Computed values

With r²SCAN, we obtain for MoTa [Cmmm] an elongation ratio of the Wulff shape of 1.02, an equilibrium morphology flatness of 1.034, a surface energy weighted by Wulff facet area fractions of 2.94 J/m^2, a 5 nm particle formation energy of 0.281 eV/atom and a sphericity of the Wulff shape of 0.95.

With r²SCAN, we obtain for Ti9O2N4 [P-3c1] (remark: with most of the surface rearranged) an elongation ratio of the Wulff shape of 1.12, an equilibrium morphology flatness of 1, a surface energy weighted by Wulff facet area fractions of 2.146 J/m^2, a 5 nm particle formation energy of -1.659 eV/atom and a sphericity of the Wulff shape of 0.95.

With r2SCAN+rVV10, we obtain for HfTi3N4 [Cmmm] an elongation ratio of the Wulff shape of 1.02, an equilibrium morphology flatness of 1, a surface energy weighted by Wulff facet area fractions of 1.808 J/m^2, a 5 nm particle formation energy of -1.820 eV/atom and a sphericity of the Wulff shape of 0.81.

Calculations on Hg2WO4 [C2/c] with r2SCAN+rVV10 yield an elongation ratio of the Wulff shape of 1.37, an equilibrium morphology flatness of 1.244, a proportion of the equilibrium particle surface occupied by the dominant facet type of 27 %, a surface energy weighted by Wulff facet area fractions of 0.51 J/m^2, a 5 nm particle formation energy of -1.448 eV/atom and a sphericity of the Wulff shape of 0.91.

With r²SCAN, we obtain for W7Ti [P4/mmm] an elongation ratio of the Wulff shape of 1.01, an equilibrium morphology flatness of 1, a proportion of the equilibrium particle surface occupied by the dominant facet type of 35.6 %, a surface energy weighted by Wulff facet area fractions of 3.53 J/m^2, a 5 nm particle formation energy of 0.371 eV/atom and a sphericity of the Wulff shape of 0.96.

Calculations on Zr2GeTe [R3m] with r2SCAN+rVV10 yield an elongation ratio of the Wulff shape of 1, an equilibrium morphology flatness of 1.13, a proportion of the equilibrium particle surface occupied by the dominant facet type of 64 %, a surface energy weighted by Wulff facet area fractions of 1.23 J/m^2, a 5 nm particle formation energy of -0.754 eV/atom and a sphericity of the Wulff shape of 0.88.

With r²SCAN, we obtain for TiGaAl2 [I4/mmm] an elongation ratio of the Wulff shape of 1.04, an equilibrium morphology flatness of 1, a surface energy weighted by Wulff facet area fractions of 1.634 J/m^2, a 5 nm particle formation energy of -0.235 eV/atom and a sphericity of the Wulff shape of 0.93.

Calculations on Ni6AlSi [P4/mmm] with r²SCAN yield an elongation ratio of the Wulff shape of 1, an equilibrium morphology flatness of 1, a surface energy weighted by Wulff facet area fractions of 2.24 J/m^2, a 5 nm particle formation energy of -0.239 eV/atom and a sphericity of the Wulff shape of 0.93.

Calculations on Ti4MgN5 [Immm] with r²SCAN yield an elongation ratio of the Wulff shape of 1.02, an equilibrium morphology flatness of 1.001, a proportion of the equilibrium particle surface occupied by the dominant facet type of 67 %, a surface energy weighted by Wulff facet area fractions of 1.41 J/m^2, a 5 nm particle formation energy of -1.677 eV/atom and a sphericity of the Wulff shape of 0.81.

Calculations on Al3NiHf5 [P6_3/mcm] with r²SCAN yield an elongation ratio of the Wulff shape of 1, an equilibrium morphology flatness of 1.06, a surface energy weighted by Wulff facet area fractions of 1.83 J/m^2, a 5 nm particle formation energy of -0.061 eV/atom and a sphericity of the Wulff shape of 0.97.

With r²SCAN, we obtain for LaSr3O4 [C2/m] an elongation ratio of the Wulff shape of 1.21, an equilibrium morphology flatness of 1.072, a surface energy weighted by Wulff facet area fractions of 0.52 J/m^2, a 5 nm particle formation energy of -2.875 eV/atom and a sphericity of the Wulff shape of 0.88.

With r²SCAN, we obtain for MoBa2N3 [Cmce] an elongation ratio of the Wulff shape of 1.26, an equilibrium morphology flatness of 1.2, a proportion of the equilibrium particle surface occupied by the dominant facet type of 37 %, a surface energy weighted by Wulff facet area fractions of 0.58 J/m^2, a 5 nm particle formation energy of -0.901 eV/atom and a sphericity of the Wulff shape of 0.88.

With r²SCAN, we obtain for Al6C3N2 [R-3m] an elongation ratio of the Wulff shape of 1, an equilibrium morphology flatness of 1.2, a proportion of the equilibrium particle surface occupied by the dominant facet type of 56 %, a surface energy weighted by Wulff facet area fractions of 1.41 J/m^2 and a 5 nm particle formation energy of -0.492 eV/atom.

Calculations on HfTiN [Cmmm] with r²SCAN yield an elongation ratio of the Wulff shape of 1.03, an equilibrium morphology flatness of 1.046, a proportion of the equilibrium particle surface occupied by the dominant facet type of 26 %, a surface energy weighted by Wulff facet area fractions of 2.30 J/m^2, a 5 nm particle formation energy of -1.141 eV/atom and a sphericity of the Wulff shape of 0.94.

Calculations on KSbTe2 [R-3m] with r2SCAN+rVV10 yield an elongation ratio of the Wulff shape of 1.14, an equilibrium morphology flatness of 1, a proportion of the equilibrium particle surface occupied by the dominant facet type of 43 %, a surface energy weighted by Wulff facet area fractions of 0.30 J/m^2, a 5 nm particle formation energy of -0.526 eV/atom and a sphericity of the Wulff shape of 0.931.

With r2SCAN+rVV10, we obtain for ScDySb [P4/nmm] an elongation ratio of the Wulff shape of 1, an equilibrium morphology flatness of 1.139, a surface energy weighted by Wulff facet area fractions of 1.21 J/m^2, a 5 nm particle formation energy of -0.779 eV/atom and a sphericity of the Wulff shape of 0.93.